DFT results

- low-density a-InGaZnO$_4$ (ρ = 5.24 g/cm³), O atom (bonded to 1 In and 2 Ga; 2.53 Å from the defect) at interstitial H (charge -1; as H on metal; nearest metals In at 1.9 Å, In at 2.1 Å, Ga at 3.1 Å, Ga at 3.1 Å and Zn at 3.4 Å): r²SCAN (remark: not checked against measurements; a learned potential made the glass; usually not the lowest form at this charge; without the cell's charged background, about 0.2 eV higher per unit of positive charge; with the core hole its sign may differ) initial-state O 1s binding-energy shift (relative to its element's mean in the defect-free film) -0.02 eV, initial-state O 1s binding-energy shift (relative to the same atom without the defect) -0.18 eV
- beta-Si$_3$N$_4$, substitutional carbon impurity at the silicon site, charge state -2, off-center C, free-carrier scattering neglected, defect concentration 1×10²⁰ cm⁻³, directionally averaged: PBEsol (partly with r2SCAN force constants) + T-matrix and Boltzmann transport (remark: the same calculation in r2SCAN missed its lab check on dopants that give free carriers; the defect's scattering is probably a little low; this method makes the pure crystal's conductivity far too high) lattice thermal conductivity at 300 K (free paths limited by boundaries to 20 nm) 16.9 W/(m K), lattice thermal conductivity at 300 K (free paths limited by boundaries to 100 nm) 33.3 W/(m K), lattice thermal conductivity at 300 K (free paths limited by boundaries to 1000 nm) 61.7 W/(m K)
- clean (0001) face of Al$_2$O$_3$ in the alpha phase, surface O atom (bonded to 2 Al, and to C of the adsorbate; 0.1 Å above the adsorbate-free surface's top heavy atom) beside intact adsorbed hexafluorobutadiene, adsorbed at a surface density of 0.73 × 10¹⁴ per cm²: r2SCAN ΔSCF on r2SCAN+rVV10 geometries (remark: its lab check passed, but had no case like this) core-level O 1s binding energy (from the vacuum level of the adsorbate-free surface, calibrated to one measured line) 537.91 eV, core-level O 1s binding-energy shift (relative to the substrate's own line) 2.57 eV, initial-state part of the O 1s shift (relative to the substrate's own line) 2.26 eV, final-state (screening) part of the O 1s shift (relative to the substrate's own line) 0.31 eV
- reaction Ru(C$_6$H$_6$)(g) + e⁻ → Ru(g) + C$_6$H$_6$⁺(g) + 2e⁻: CCSD(T)//ωB97X-D3(BJ) (remark: not checked against measurements; some of this molecule's thresholds have a large triples correction; an atom's spin-orbit lowering may be too small) thermochemical threshold energy at 0 K 11.28 eV
- bare Ru(0001), RuO4 adsorbed on a full inhibitor layer of hexafluoroacetylacetone (enol) (bound by Hhfac → C5HO2F6* + ½ H2; 2.5 per nm²), 1.57 nm² cell, gas at 10 Pa: transition-state theory on r2SCAN+rVV10 (remark: not checked against measurements; it binds more strongly between the inhibitors; with estimated vibrations) log10 of the equilibrium fractional coverage by the intact molecule, ignoring reactions (250 °C) -8.4
- dissociative electron capture by gaseous BH(NH$_3$) to form the BH⁻ anion and neutral NH$_3$: ωB97M-V//ωB97X-D3(BJ) (remark: not checked against measurements; a ground state's spin is unsure) thermochemical threshold energy at 0 K 0.54 eV
- the gas-phase protolysis SiH(CH3)3 + N2H4 → SiH(CH3)2(NHNH2) + CH4: transition-state theory with Eckart tunneling on CCSD(T)//ωB97X-D3(BJ) (remark: the same calculation in ωB97M-V missed its lab check on rates) log10 of the rate constant in cm³ molecule⁻¹ s⁻¹ (100 °C, high-pressure limit) -41.4, log10 of the rate constant in cm³ molecule⁻¹ s⁻¹ (200 °C, high-pressure limit) -35.7, log10 of the rate constant in cm³ molecule⁻¹ s⁻¹ (300 °C, high-pressure limit) -31.8, log10 of the rate constant in cm³ molecule⁻¹ s⁻¹ (400 °C, high-pressure limit) -29.1
- Pd5CdAs (P4/mmm), r2SCAN structure: HSE06 + Boltzmann transport with a constant mean free path (remark: the same calculation in r2SCAN missed its lab check; a component's sign depends on the scattering that is assumed) ordinary weak-field Hall coefficient at 295 K (negative if electron-like) (field along a) 3.65 ×10⁻¹⁰ m³/C, ordinary weak-field Hall coefficient at 295 K (negative if electron-like) (field along c) 0.389 ×10⁻¹⁰ m³/C, ordinary weak-field Hall coefficient at 295 K (negative if electron-like) (averaged over directions) 2.56 ×10⁻¹⁰ m³/C
- hydroxylated monoclinic ZrO$_2$ (-111) surface with a bridging OH density of 4.5 nm⁻², MoO2Cl2 adsorbed on a full inhibitor layer of bis(dimethylamino)dimethylsilane (bound by SiMe2(NMe2)2 + H* → SiC4H12N* + C2H7N; 2.3 per nm²), A = 1.33 nm² per cell: r2SCAN+rVV10 (remark: the reference layer relaxed to a lower form) shortest distance from the molecule's Mo to an inhibitor's H 3.24 Å, height of the precursor's Mo above the undisturbed layer's top heavy atom 2.4 Å, net Bader charge of the adsorbed molecule -0.02 e
- the product complex of the gas-phase ligand exchange VCl4 + Al(CH3)3 → V(CH3)Cl3 + Al(CH3)2Cl, doublet: r2SCAN-D4//ωB97X-D3(BJ) (remark: not checked against measurements) enthalpy at 298 K relative to the separated reactants -102.3 kJ/mol
- yttrium-doped Hf$_{0.5}$Zr$_{0.5}$O$_2$ in the polar Pca2_1 phase, Y on 18.8% of cation sites with compensating V_O on 4.69% of O sites, fully relaxed, one Hf$_{13}$Zr$_{13}$Y$_6$O$_{61}$ SQS, uniform switching through the tetragonal P4_2/nmc structure: HSE06 on r2SCAN+rVV10 geometries (remark: not checked against measurements; the polar phase is strongly distorted; a more distorted form of the stress-free polar phase is lower; the tetragonal structure is distorted; the reversed state isn't stable) barrier to reach the tetragonal phase 4.0 meV per formula unit
- α-cristobalite SiO2(101) with 4.9 single silanols per nm², surface O atom (bonded to H and Si, and to Ta of the adsorbate; level with the adsorbate-free surface's top heavy atom) beside the adsorbed product of the step O-TaCl4* + AlMe3 → O-TaMeCl3* + AlMe2Cl (earlier: TaCl5 binds at O-H and loses Cl as HCl), coverage 0.61 per nm²: r2SCAN on r2SCAN+rVV10 geometries (remark: the product may have lower forms) Bader charge of O (ground state) -1.45 e, Bader charge of O (with the core hole, counting its charge) -0.87 e
- gaseous Ni(CO)2, name: dicarbonylnickel: ωB97M-V without VV10//ωB97X-D3(BJ) (remark: not checked against measurements) mean static electronic polarizability 9.26 Å³
- freestanding (001)-oriented tetragonal Hf$_{0.5}$Zr$_{0.5}$O$_2$ (P42/nmc) thin film with a thickness of 4 cation layers, indices based on a 3.6 × 3.6 × 5.2 Å unit cell, layered Hf/Zr ordering, bare surfaces: r2SCAN+rVV10 (remark: not checked against measurements; it may have no barrier to the lower form; only metastable) surface energy (mean of both faces) 1.68 J/m², energy relative to the bulk monoclinic (P21/c) phase 767.4 meV per cation, energy above the lowest structure found for this film 22 meV per cation, magnitude of the difference between its faces' vacuum levels 0.00 eV
- Ge-substituted Pca2₁ ZrO$_2$, 6.25% of cation sites, ε = -1% (biaxial), (001) film, Zr$_{30}$Ge$_2$O$_{64}$ SQS supercell, uniform P reversal along the tetragonal-mediated path: LDA (remark: the same calculation in r2SCAN+rVV10 missed its lab check; real films switch at far lower fields) intrinsic coercive field from the path's steepest slope (forward) 11.7 MV/cm, intrinsic coercive field from the path's steepest slope (backward) 9.5 MV/cm
- gaseous MoO2(NEt2), name: (diethylamido)dioxomolybdenum: r2SCAN-D4//ωB97X-D3(BJ) (remark: not checked against measurements) vertical ionization energy 8.01 eV, adiabatic ionization energy 7.66 eV, vertical electron affinity 1.13 eV, adiabatic electron affinity 1.35 eV, anion vertical detachment energy 1.34 eV